Calculated properties

Formula  Space group  System  Method  Remark  Result
Nb6MoPd  I4/mmm  -1% biaxial strain in the (110) plane  r2SCAN meta-GGA  -  electronic DOS in a window of about ±0.2 eV centered on the Fermi energy 0.737 states/eV per atom; strain energy 3.048 meV per atom; mean biaxial stress (tension positive) -2.657 GPa
InAsSTe2  Imm2  -  OFR2  doubtful  electronic DOS in a window of about ±0.2 eV centered on the Fermi energy 0.368 states/eV per atom